| formula | system | theory | remark | result |
|---|---|---|---|---|
| hydroxyl-covered (-111) face of monoclinic-phase HfO2 with 2.3 singly coordinated and 2.3 bridging OH species per nm² | HfCl4 adsorbed on a full inhibitor layer of butanethiol (bound by BuSH + OH* → C4H9S* + H2O; 3.8 per nm²), A = 1.31 nm² per cell | transition-state theory on r²SCAN+rVV10 | not checked against measurements; it binds more strongly between the inhibitors; rates may be too high at low temperature; with estimated vibrations | Arrhenius desorption activation energy of the intact molecule at 250 °C 0.98 eV; lg(A/s⁻¹) for desorption of the undissociated molecule, T = 250 °C 18.4; log10 of the molecular desorption rate constant in s⁻¹ at 150 °C 6.7; log10 of the molecular desorption rate constant in s⁻¹ at 250 °C 9.0; log10 of the molecular desorption rate constant in s⁻¹ at 350 °C 10.5 |
| bare W(110) | tetrakis(dimethylamido)hafnium adsorbed on a full inhibitor layer of FC6H4NH2 (bound by FC6H4NH2 → C6H5NF* + ½ H2; 2.7 per nm²), 1.48 nm² cell | transition-state theory on optB88-vdW//r²SCAN+rVV10 | not checked against measurements; with estimated vibrations | Arrhenius desorption activation energy of the intact molecule at 250 °C 1.08 eV; log10 of the molecular desorption rate constant in s⁻¹ at 150 °C 6.2; log10 of the molecular desorption rate constant in s⁻¹ at 250 °C 8.7; log10 of the molecular desorption rate constant in s⁻¹ at 350 °C 10.4 |
| amorphous WO3 surface bearing 4.1 OH groups per square nanometer, a model of the native oxide on W metal | MoO2Cl2 adsorbed on a full inhibitor layer of trimethoxy(propyl)silane (bound by Si(nPr)(OMe)3 + H* → SiC5H13O2* + CH4O; 2.0 per nm²), A = 1.46 nm² per cell | transition-state theory on optB88-vdW//r²SCAN+rVV10 | not checked against measurements; one patch of a glass that a learned potential made; with estimated vibrations | Arrhenius desorption activation energy of the intact molecule at 400 °C 0.71 eV; log10 of the molecular desorption rate constant in s⁻¹ at 250 °C 11.0; log10 of the molecular desorption rate constant in s⁻¹ at 400 °C 12.5 |
| amorphous Ta2O5 with 4.7 OH/nm² | MoCl5 adsorbed on a full inhibitor layer of trimethoxy(propyl)silane (bound by Si(nPr)(OMe)3 + H* → SiC5H13O2* + CH4O; 1.6 per nm²), less one molecule per cell,, A = 1.27 nm² per cell | transition-state theory on r²SCAN+rVV10 | not checked against measurements; one patch of a glass that a learned potential made; the slab has a lower form; with estimated vibrations | Arrhenius desorption activation energy of the intact molecule at 400 °C 1.40 eV; lg(A/s⁻¹) for desorption of the undissociated molecule, T = 400 °C 17.7; log10 of the molecular desorption rate constant in s⁻¹ at 250 °C 4.2; log10 of the molecular desorption rate constant in s⁻¹ at 400 °C 7.3; log10 of the molecular desorption rate constant in s⁻¹ at 550 °C 9.2 |
| θ-TaN(0001) with every next-layer N site taken by NH | MoO2Cl2 adsorbed, A = 0.89 nm² per cell | transition-state theory on optB88-vdW//r²SCAN+rVV10 | not checked against measurements; crowded by its periodic images; its electronic state is in doubt; the adsorbed molecule is an ion | Arrhenius desorption activation energy of the intact molecule at 250 °C 0.71 eV; log10 of the molecular desorption rate constant in s⁻¹ at 150 °C 7.5; log10 of the molecular desorption rate constant in s⁻¹ at 250 °C 9.1; log10 of the molecular desorption rate constant in s⁻¹ at 350 °C 10.2; log10 of the molecular desorption rate constant in s⁻¹ at 450 °C 11.0 |
| amorphous SiO2 with 4.1 OH/nm² | MoCl5 adsorbed on a full inhibitor layer of benzoic acid (bound by PhCOOH + OH* → C7H5O2* + H2O; 3.4 per nm²), A = 1.45 nm² per cell | transition-state theory on rev-vdW-DF2//r²SCAN+rVV10 | not checked against measurements; one patch of a glass that a learned potential made; the slab has a lower form; with estimated vibrations | Arrhenius desorption activation energy of the intact molecule at 400 °C 0.50 eV; log10 of the molecular desorption rate constant in s⁻¹ at 250 °C 11.7; log10 of the molecular desorption rate constant in s⁻¹ at 400 °C 12.8 |
| bare platinum(111) | MoCl5 adsorbed on a full inhibitor layer of pyridine (bound by pyridine → C5H4N* + ½ H2; 4.2 per nm²), A = 1.67 nm² per cell | transition-state theory on optB88-vdW//r²SCAN+rVV10 | not checked against measurements; each molecule is taken to wait as the bound ion; the adsorbed precursor is ionized, so this holds only at about one per cell; with estimated vibrations | Arrhenius desorption activation energy of the intact molecule at 400 °C 2.00 eV; log10 of the molecular desorption rate constant in s⁻¹ at 250 °C -2.4; log10 of the molecular desorption rate constant in s⁻¹ at 400 °C 1.9; log10 of the molecular desorption rate constant in s⁻¹ at 550 °C 4.6 |
| bare ruthenium(0001) | bis(cyclopentadienyl)nickel adsorbed on a full inhibitor layer of aniline (bound by aniline → C6H6N* + ½ H2; 1.9 per nm²), less one molecule per cell,, A = 1.57 nm² per cell | transition-state theory on rev-vdW-DF2//r²SCAN+rVV10 | not checked against measurements; with estimated vibrations | Arrhenius desorption activation energy of the intact molecule at 250 °C 3.39 eV; log10 of the molecular desorption rate constant in s⁻¹ at 150 °C -20.9; log10 of the molecular desorption rate constant in s⁻¹ at 250 °C -13.1; log10 of the molecular desorption rate constant in s⁻¹ at 350 °C -7.9 |
| bare C54 TiSi2(001) surface | MoCl5 adsorbed on a full inhibitor layer of ethanol (bound by EtOH → C2H5O* + H*; 5.1 per nm²), less one molecule per cell,, A = 1.57 nm² per cell | transition-state theory on r²SCAN+rVV10 | not checked against measurements; the slab has a lower form; with estimated vibrations | Arrhenius desorption activation energy of the intact molecule at 400 °C 2.48 eV; lg(A/s⁻¹) for desorption of the undissociated molecule, T = 400 °C 19.4; log10 of the molecular desorption rate constant in s⁻¹ at 250 °C -4.6; log10 of the molecular desorption rate constant in s⁻¹ at 400 °C 0.8; log10 of the molecular desorption rate constant in s⁻¹ at 550 °C 4.2 |
| clean (100) surface of TiN | bis(ethylcyclopentadienyl)ruthenium adsorbed on a full inhibitor layer of iodoethane (bound by EtI → C2H5* + I*; 1.7 per nm²), A = 1.78 nm² per cell | transition-state theory on optB88-vdW//r²SCAN+rVV10 | not checked against measurements; with estimated vibrations | Arrhenius desorption activation energy of the intact molecule at 250 °C 1.78 eV; log10 of the molecular desorption rate constant in s⁻¹ at 150 °C -3.4; log10 of the molecular desorption rate constant in s⁻¹ at 250 °C 0.7; log10 of the molecular desorption rate constant in s⁻¹ at 350 °C 3.4 |
| bare Si-Co-Si-terminated CoSi2(111) surface | MoCl5 adsorbed on a full inhibitor layer of aniline (bound by aniline → C6H6N* + H*; 3.6 per nm²), less one molecule per cell,, A = 1.10 nm² per cell | transition-state theory on rev-vdW-DF2//r²SCAN+rVV10 | not checked against measurements; with estimated vibrations | Arrhenius desorption activation energy of the intact molecule at 400 °C 1.71 eV; log10 of the molecular desorption rate constant in s⁻¹ at 250 °C 2.4; log10 of the molecular desorption rate constant in s⁻¹ at 400 °C 6.1; log10 of the molecular desorption rate constant in s⁻¹ at 550 °C 8.4 |
| clean (100) surface of TiC | bis(ethylcyclopentadienyl)ruthenium adsorbed on a full inhibitor layer of butanethiol (bound by BuSH → C4H9S* + H*; 2.5 per nm²), less one molecule per cell,, A = 1.21 nm² per cell | transition-state theory on optB88-vdW//r²SCAN+rVV10 | not checked against measurements; with estimated vibrations | Arrhenius desorption activation energy of the intact molecule at 250 °C 1.29 eV; log10 of the molecular desorption rate constant in s⁻¹ at 150 °C 2.9; log10 of the molecular desorption rate constant in s⁻¹ at 250 °C 5.8; log10 of the molecular desorption rate constant in s⁻¹ at 350 °C 7.8 |
| Mo(110), with half a layer of O in threefold hollows (2×1) | MoCl5 adsorbed on a full inhibitor layer of butanethiol (bound by BuSH → C4H9S* + ½ H2; 5.0 per nm²), 1.82 nm² cell | transition-state theory on rev-vdW-DF2//r²SCAN+rVV10 | not checked against measurements; each molecule is taken to wait as the bound ion; the adsorbed precursor is ionized, so this holds only at about one per cell; with estimated vibrations | Arrhenius desorption activation energy of the intact molecule at 400 °C 1.17 eV; log10 of the molecular desorption rate constant in s⁻¹ at 250 °C 5.6; log10 of the molecular desorption rate constant in s⁻¹ at 400 °C 8.1; log10 of the molecular desorption rate constant in s⁻¹ at 550 °C 9.7 |
| amorphous TiO2 with 4.1 OH/nm² | TiCl4 adsorbed on a full inhibitor layer of (dimethylamino)trimethylsilane (bound by SiMe3(NMe2) + H* → SiC3H9* + C2H7N; 3.4 per nm²), A = 1.46 nm² per cell | transition-state theory on ωB97M-V//r²SCAN+rVV10 | not checked against measurements; one patch of a glass that a learned potential made; with estimated vibrations | Arrhenius desorption activation energy of the intact molecule at 250 °C 1.25 eV; log10 of the molecular desorption rate constant in s⁻¹ at 150 °C 3.4; log10 of the molecular desorption rate constant in s⁻¹ at 250 °C 6.3; log10 of the molecular desorption rate constant in s⁻¹ at 350 °C 8.2 |
| amorphous Al2O3 with 7.2 OH per nm² | MoO2Cl2 adsorbed on a full inhibitor layer of butylsilane (bound by SiH3(nBu) + H* → SiC4H11* + H2; 2.7 per nm²), less one molecule per cell,, 1.11 nm² cell | transition-state theory on HSE06-D3(BJ)//r²SCAN+rVV10 | not checked against measurements; one patch of a glass that a learned potential made; the slab has a lower form; with estimated vibrations | Arrhenius desorption activation energy of the intact molecule at 400 °C 0.92 eV; log10 of the molecular desorption rate constant in s⁻¹ at 250 °C 9.4; log10 of the molecular desorption rate constant in s⁻¹ at 400 °C 11.4; log10 of the molecular desorption rate constant in s⁻¹ at 550 °C 12.6 |
| clean tetragonal W2N(001) with a β-Mo2N-type structure | MoCl5 adsorbed, A = 1.46 nm² per cell | transition-state theory on optB88-vdW//r²SCAN+rVV10 | not checked against measurements; its electronic state is in doubt; the slab has a lower form | Arrhenius desorption activation energy of the intact molecule at 250 °C 7.01 eV; log10 of the molecular desorption rate constant in s⁻¹ at 150 °C -63.8; log10 of the molecular desorption rate constant in s⁻¹ at 250 °C -47.9; log10 of the molecular desorption rate constant in s⁻¹ at 350 °C -37.0; log10 of the molecular desorption rate constant in s⁻¹ at 450 °C -29.2 |
| bare WC(0001), ending in W | MoO2Cl2 adsorbed on a full inhibitor layer of aniline (bound by aniline → C6H6N* + ½ H2; 3.4 per nm²), less one molecule per cell,, 0.88 nm² cell | transition-state theory on optB88-vdW//r²SCAN+rVV10 | not checked against measurements; the layer has a lower form; with estimated vibrations | Arrhenius desorption activation energy of the intact molecule at 400 °C 4.25 eV; log10 of the molecular desorption rate constant in s⁻¹ at 250 °C -22.5; log10 of the molecular desorption rate constant in s⁻¹ at 400 °C -13.4; log10 of the molecular desorption rate constant in s⁻¹ at 550 °C -7.6 |
| bare iridium(111) | tetrakis(dimethylamido)hafnium adsorbed on a full inhibitor layer of aniline (bound by aniline → aniline*; 1.3 per nm²), less one molecule per cell,, A = 1.59 nm² per cell | transition-state theory on optB88-vdW//r²SCAN+rVV10 | not checked against measurements; with estimated vibrations | Arrhenius desorption activation energy of the intact molecule at 250 °C 2.51 eV; log10 of the molecular desorption rate constant in s⁻¹ at 150 °C -5.4; log10 of the molecular desorption rate constant in s⁻¹ at 250 °C 0.3; log10 of the molecular desorption rate constant in s⁻¹ at 350 °C 4.2 |
| NH2/NH-terminated amorphous Si3N4 (4.3 NH2/nm², 4.3 NH/nm²) | HfCl4 adsorbed on a full inhibitor layer of (3-aminopropyl)triethoxysilane (bound by APTES → SiC9H22NO3* + H*; 1.7 per nm²), less one molecule per cell,, A = 1.16 nm² per cell | transition-state theory on optB88-vdW//r²SCAN+rVV10 | not checked against measurements; one patch of a glass that a learned potential made; the slab has a lower form; with estimated vibrations | Arrhenius desorption activation energy of the intact molecule at 250 °C 2.35 eV; log10 of the molecular desorption rate constant in s⁻¹ at 150 °C -9.2; log10 of the molecular desorption rate constant in s⁻¹ at 250 °C -3.8; log10 of the molecular desorption rate constant in s⁻¹ at 350 °C -0.2 |
| hydroxylated wurtzite ZnO(0001), with 5.6 bridging OH per nm² | MoCl5 adsorbed on a full inhibitor layer of aniline (bound by aniline + OH* → C6H6N* + H2O; 4.9 per nm²), 1.44 nm² cell | transition-state theory on optB88-vdW//r²SCAN+rVV10 | not checked against measurements; the adsorbed precursor is ionized, so this holds only at about one per cell; the polar slab has an unscreened field; with estimated vibrations | Arrhenius desorption activation energy of the intact molecule at 400 °C 0.88 eV; log10 of the molecular desorption rate constant in s⁻¹ at 250 °C 8.0; log10 of the molecular desorption rate constant in s⁻¹ at 400 °C 9.9; log10 of the molecular desorption rate constant in s⁻¹ at 550 °C 11.1 |
| H-terminated Si(100)-(2×1), one H per surface dimer atom | bis(acetylacetonato)dioxomolybdenum adsorbed, A = 2.36 nm² per cell | transition-state theory on optB88-vdW//r²SCAN+rVV10 | not checked against measurements | Arrhenius desorption activation energy of the intact molecule at 250 °C 0.91 eV; log10 of the molecular desorption rate constant in s⁻¹ at 150 °C 7.0; log10 of the molecular desorption rate constant in s⁻¹ at 250 °C 9.1; log10 of the molecular desorption rate constant in s⁻¹ at 350 °C 10.5; log10 of the molecular desorption rate constant in s⁻¹ at 450 °C 11.5 |
| bare Cu(111) | HfCl4 adsorbed on a full inhibitor layer of 1,2-ethanedithiol (bound by ethanedithiol → C2H5S2* + ½ H2; 6.1 per nm²), less one molecule per cell,, 1.48 nm² cell | transition-state theory on optB88-vdW//r²SCAN+rVV10 | not checked against measurements; the reference layer relaxed to a lower form; with estimated vibrations | Arrhenius desorption activation energy of the intact molecule at 250 °C 1.20 eV; log10 of the molecular desorption rate constant in s⁻¹ at 150 °C 2.5; log10 of the molecular desorption rate constant in s⁻¹ at 250 °C 5.2; log10 of the molecular desorption rate constant in s⁻¹ at 350 °C 7.1 |
| bare cobalt(0001) | MoO2Cl2 adsorbed on a full inhibitor layer of butylphosphonic acid (bound by BuPO3H2 → PC4H10O3* + ½ H2; 5.4 per nm²), less one molecule per cell,, A = 1.47 nm² per cell | transition-state theory on rev-vdW-DF2//r²SCAN+rVV10 | not checked against measurements; it binds more strongly between the inhibitors; rates may be too high at low temperature; with estimated vibrations | Arrhenius desorption activation energy of the intact molecule at 400 °C 0.53 eV; log10 of the molecular desorption rate constant in s⁻¹ at 250 °C 11.3; log10 of the molecular desorption rate constant in s⁻¹ at 400 °C 12.5; log10 of the molecular desorption rate constant in s⁻¹ at 550 °C 13.2 |
| hydroxylated hexagonal La2O3(0001), with 10.0 OH per nm² | tetrakis(dimethylamido)hafnium adsorbed on a full inhibitor layer of aniline (bound by aniline + OH* → C6H6N* + H2O; 3.3 per nm²), 1.20 nm² cell | transition-state theory on optB88-vdW//r²SCAN+rVV10 | not checked against measurements; the slab has a lower form; the surface has many forms, and lower ones may exist; with estimated vibrations | Arrhenius desorption activation energy of the intact molecule at 250 °C 0.91 eV; log10 of the molecular desorption rate constant in s⁻¹ at 150 °C 8.3; log10 of the molecular desorption rate constant in s⁻¹ at 250 °C 10.4; log10 of the molecular desorption rate constant in s⁻¹ at 350 °C 11.7 |